First-principles data

Q: What does HSE06 hybrid DFT give for B4As3N (P-43m)?
A: The calculated energy gap is 0.93 eV.